[DFT-PBE] PaCoB4 (Cmmm): magnetization M = 0.00 Bohr magnetons per atom
[DFT-PBEsol] NaSrMgAg (P4/nmm): magnetization M = 0.00 Bohr magnetons per atom
[DFT (r2SCAN)] SmPtP (#187) (remark: 4f moments left out): magnetization M = 0.00 Bohr magnetons per atom
[HSE06+D3] NaZnAsO4 (#173): magnetization M = 0.00 Bohr magnetons per atom
[DFT (r2SCAN)] Ni2RhPt2 (#99) (remark: the magnetic order is undecided): magnetization M = 0.00 Bohr magnetons per atom
[HSE06+D3] CaPb(BO3)2 (#148): magnetization M = 0.00 Bohr magnetons per atom
[DFT (r2SCAN)] YAlGeO5 (#55): magnetization M = 0.00 Bohr magnetons per atom
[HSE06+D3] PbAs2O6 (#162): magnetization M = 0.00 Bohr magnetons per atom
[DFT (LDA)] Mg4Ir2Pt (#139): magnetization M = 0.00 Bohr magnetons per atom
[r²SCAN+rVV10] KCuO (#139): magnetization M = 0.00 Bohr magnetons per atom
[DFT (r2SCAN)] HgIn2S4 (#25): magnetization M = 0.00 Bohr magnetons per atom
[DFT (r2SCAN)] Sc2NF3 (#224): magnetization M = 0.00 Bohr magnetons per atom
[DFT (r2SCAN)] MnFeCo4Ge2 (#166): magnetization M = 1.38 Bohr magnetons per atom
[r²SCAN+rVV10] marcasite FeTe2: magnetization M = 0.00 Bohr magnetons per atom
[DFT (r2SCAN)] Ba4Pd5P3 (#1): magnetization M = 0.00 Bohr magnetons per atom
[DFT (r2SCAN)] KVN2 (#129): magnetization M = 0.00 Bohr magnetons per atom
[vdW-DF3-opt2] RhSeI (#186): magnetization M = 0.00 Bohr magnetons per atom
[DFT (r2SCAN)] KBi2Te4 (#166): magnetization M = 0.00 Bohr magnetons per atom
[r²SCAN+rVV10] Zr(HPO3)2 (P-3): magnetization M = 0.00 Bohr magnetons per atom
[DFT (r2SCAN)] ScIrIn (#62): magnetization M = 0.00 Bohr magnetons per atom
[r²SCAN+rVV10] BaAg4S3 (P1): magnetization M = 0.00 Bohr magnetons per atom
[DFT (r2SCAN)] ordered CuIn0.4Al0.6O2 (#12): magnetization M = 0.00 Bohr magnetons per atom
[DFT (r2SCAN)] Th2AsTe2 (#63): magnetization M = 0.00 Bohr magnetons per atom
[DFT (r2SCAN)] LaPdIn (#189): magnetization M = 0.00 Bohr magnetons per atom
[hybrid DFT (HSE06)] Ba3PbNd8Pd4O20 (#30) (remark: 4f moments left out): magnetization M = 0.00 Bohr magnetons per atom
[DFT-PBE] Pt7Ag (#225): magnetization M = 0.00 Bohr magnetons per atom
[r²SCAN+rVV10] Th2SbN2 (#139): magnetization M = 0.00 Bohr magnetons per atom
[DFT (r2SCAN)] MgCu4Sn (#216): magnetization M = 0.00 Bohr magnetons per atom
[DFT-PBE] BaLa3 (#221): magnetization M = 0.00 Bohr magnetons per atom
[DFT (r2SCAN)] ThGe2O6 (#162): magnetization M = 0.00 Bohr magnetons per atom
[r²SCAN+rVV10] NiGe2 (#225): magnetization M = 0.00 Bohr magnetons per atom
[r²SCAN+rVV10] YReB2 (#62): magnetization M = 0.00 Bohr magnetons per atom